First-principles data

r2SCAN gives a Ga atom (bonded to 4 O; 2.60 Å from the defect) at interstitial H (charge -1; as H on metal; nearest metals Ga at 1.5 Å, Ga at 2.6 Å, Ga at 3.4 Å, Ga at 3.4 Å and Ga at 3.5 Å) in amorphous Ga2O3 (remark: such values missed their lab check; a learned potential made the glass; usually not the lowest form at this charge) a ⁷¹Ga quadrupolar coupling constant C_Q of -19.7 MHz and an EFG asymmetry parameter η of 0.63.
HSE06 on r2SCAN geometries predicts that a Ga atom (bonded to 4 O; 3.42 Å from the defect) at interstitial H (charge -1; as a hydroxyl; nearest metals Ga at 2.5 Å, In at 2.6 Å, In at 2.7 Å, In at 3.0 Å and In at 3.2 Å) in a-In–Ga–Zn–O with cation ratio In:Ga:Zn = 2:3:1 (remark: such values missed their lab check; a learned potential made the glass; it may ionize in a larger cell; metals trap two of the electrons, and in HSE06 such forms are almost never as stable as charge +1) has a ⁷¹Ga quadrupolar coupling constant C_Q of 15.2 MHz.
r2SCAN predicts that a Ga atom (bonded to 5 O; 3.80 Å from the defect) at interstitial H (charge +1; as a hydroxyl; nearest metals Ga at 2.5 Å, In at 2.9 Å, In at 2.9 Å, Ga at 3.0 Å and Ga at 3.2 Å) in amorphous In-Ga oxide (In:Ga = 1:2) (remark: such values missed their lab check; a learned potential made the glass; the structure isn't a minimum in HSE06) has a ⁷¹Ga quadrupolar coupling constant C_Q of 11.8 MHz and an EFG asymmetry parameter η of 0.65.
LAK on r2SCAN geometries predicts that a Ga atom (bonded to 4 O; 3.12 Å from the defect) at interstitial H (charge +1; as a hydroxyl; nearest metals Ga at 2.5 Å, Ga at 2.5 Å, Ga at 2.8 Å, Ga at 2.8 Å and In at 3.0 Å) in amorphous In-Ga-Zn oxide (In:Ga:Zn = 1:4:1) (remark: such values missed their lab check; a learned potential made the glass) has a ⁷¹Ga quadrupolar coupling constant C_Q of 5.0 MHz.
r2SCAN gives a Ga atom (bonded to 4 O; 3.67 Å from the defect) at an O vacancy (charge 0; the missing O was bonded to 1 Ga and 2 Zn; nearest metals Ga at 1.4 Å, Zn at 1.5 Å, Zn at 1.8 Å, Ga at 3.3 Å and Ga at 3.4 Å) in amorphous gallium zinc oxide with an atomic Ga:Zn ratio of 1:1 (remark: such values missed their lab check; a learned potential made the glass) a ⁷¹Ga quadrupolar coupling constant C_Q of -12.7 MHz and an EFG asymmetry parameter η of 0.30.
r2SCAN with semicore states predicts that a Ga atom (bonded to 4 O at 1.82 to 1.90 Å) (the 2nd highest in coupling of 4 such) in amorphous gallium zinc oxide with an atomic Ga:Zn ratio of 2:1 (defect-free, melt-quenched sample 7) (remark: such values missed their lab check; a learned potential made the glass) has a ⁷¹Ga quadrupolar coupling constant C_Q of 17.3 MHz.
r2SCAN predicts that a Ga atom (bonded to 4 O; to 5 O without the defect; 3.24 Å from the defect) at two interstitial H from a split H2 (charge 0; as one H on metal and a hydroxyl; the metals nearest to either H are In at 1.7 Å, Ga at 2.5 Å, In at 2.7 Å, In at 2.8 Å and In at 3.0 Å) in amorphous indium gallium oxide with an atomic In:Ga ratio of 2:1 (remark: such values missed their lab check; a learned potential made the glass) has a ⁷¹Ga quadrupolar coupling constant C_Q of 12.6 MHz and an EFG asymmetry parameter η of 0.83.
LAK on r2SCAN geometries predicts that a Ga atom (bonded to 4 O at 1.75 to 1.91 Å) in amorphous Ga-Zn oxide (Ga:Zn = 5:1) (defect-free, quenched sample 4) (remark: such values missed their lab check; a learned potential made the glass) has a ⁷¹Ga quadrupolar coupling constant C_Q of -25.8 MHz.